formula	case	theory	remark	result
bond scission of adsorbed BHI2 that gives BI2* and H* on copper (111)	-	r²SCAN+rVV10//rev-vdW-DF2	the same calculation in rev-vdW-DF2 missed its lab check; only an estimate, as no saddle converged; the top lies below the separated reactants or products	activation energy from the adsorbed reactant -0.32 eV; transition-state energy referenced to the vapor-phase reactant -1.20 eV
hydroxyl-covered wurtzite-type ZnO(0001) bearing 5.6 bridge-bonded OH groups per square nanometer	N atom (in C6H18N3Sn; bonded to 2 C and Sn) of the adsorbed product of the step O-H* + Sn(NMe2)4 → O-Sn(NMe2)3* + HNMe2, adsorbate coverage of 0.92 per nm²	HSE06 ΔSCF on r²SCAN+rVV10 geometries	not checked against measurements; the slab has an unscreened polarization field; the product may have lower forms	N 1s core-level shift relative to N bonded to 2 C and Sn in gas-phase Sn(NMe2)4 -2.31 eV
In-Ga-Zn oxide (amorphous, 3:1:1 metal atomic ratio)	In atom (with a share of the trapped electrons; neighbours O at 2.12, 2.16, 2.18 and 2.57 Å; nearest metal Zn at 2.93 Å; 1.77 Å from the defect) at an O vacancy (charge 0; the missing O was bonded to 2 In and 2 Zn; nearest metals In at 1.8 Å, Zn at 2.0 Å, Zn at 2.1 Å, In at 2.4 Å and Zn at 3.2 Å)	r2SCAN meta-GGA	such values missed their lab check, which had only other elements; a learned potential made the glass	¹¹⁵In quadrupole coupling C_Q (eQV_zz/h) 322 MHz; asymmetry parameter η of the electric field gradient tensor 0.11
Al-substituted rutile TiO2 (8-f.u. supercell, 2 Al_Ti, 1 oxygen vacancy)	film orientation: (101), in-plane lattice: clamped to SnO2, space group: P1, configuration: lowest in energy found	DFT (PBEsol)	not checked against measurements	ΔE_strain relative to the unstrained structure 147.1 meV per formula unit; average biaxial stress (+ tensile, − compressive) 11.6 GPa; in-plane strain imposed via the basal lattice parameter (positive = tensile) 4.86 %; film in-plane strain set through cell parameter c (positive in tension) 8.95 %
gaseous In(C5Me5)	name: (pentamethylcyclopentadienyl)indium	B2GP-PLYP-D3(BJ)//ωB97X-D3(BJ)	not checked against measurements; the ion is at best metastable	adiabatic EA -0.23 eV; anion vertical electron detachment energy (VEDE) 0.15 eV
a free-standing (001) film of 6 cation layers cut from polar orthorhombic (Pca21) ZrO2	polar axis c, with 2 HF taken up on each face per 27 Å² cell, faces named by its polarization as cut	PBEsol on r²SCAN+rVV10 geometries	not checked against measurements; the film left that phase as it relaxed, and what it became depends on the search; rough, as the bare film leaves this phase	reaction energy per HF taken up by the bare film (negative if exothermic) -2.152 eV
Hf0.5Zr0.5O2 (polar orthorhombic, No. 29) doped with Sc and Ta on 3.12% and 3.12% of the cation sites respectively	zero stress, one Hf15Zr15ScTaO64 special quasirandom structure (SQS)	DFT (PBEsol)	not checked against measurements	⟨ε_∞⟩ 5.36
near-interface N-Si2 dangling bond in the Si2N2O/Si(001) system	0.9 Å into the amorphous Si2N2O from interface 1, total charge +1, reaction: among the atoms of N-H + H on an anion, a step that breaks Si-H, Si-Si, Si-H and N-H and forms Si-Si, Si-N and H-H	HSE06 + transition-state theory with a kT/h prefactor	one path at one site in one model; a more direct path may be much lower; an end point may not be fully relaxed; more than one step, with one saddle converged; not checked against measurements	log10 of the backward rate constant in s⁻¹, including ZPE correction, at 125 °C 2.6; log10 of the backward rate constant in s⁻¹, including ZPE correction, at 400 °C 7.1
In-Ga-Zn oxide (amorphous, 4:2:3 metal atomic ratio)	O atom (bonded to 1 Ga and 2 Zn at 1.90 to 1.94 Å), pristine, quenched model 6	HSE06 on r²SCAN geometries	such values missed their lab check; a learned potential made the glass	C_Q (e²qQ/h) of ¹⁷O 3.51 MHz
gaseous ReH2⁺	quintet, cation of: rhenium dihydride	ωB97X-D3(BJ)	-	harmonic vibrational frequency of mode 1 of 3 (ascending order) 395 cm⁻¹; harmonic vibrational frequency of mode 2 of 3 (ascending order) 2176 cm⁻¹; harmonic vibrational frequency of mode 3 of 3 (ascending order) 2199 cm⁻¹
gas-phase dissociative electron attachment e⁻ + MoCl2(OEt) → MoCl(OEt)⁻ + Cl	-	ωB97M-V//ωB97X-D3(BJ)	not checked against measurements	reaction threshold energy from thermochemistry at 0 K 2.83 eV
NH2 adlayer on the Mo/Si-terminated (110) surface of tetragonal MoSi2	periodic surface cell of 1.25 square nanometres	optB88-vdW//rev-vdW-DF2	not checked against measurements; the surface itself rearranges; at best metastable in rev-vdW-DF2; lies above a mixture of thinner and denser layers in rev-vdW-DF2	adsorbate formation energy averaged over the layer, 13.6 nm⁻², with chemical potentials set by NH3(g) and H2(g) -0.17 eV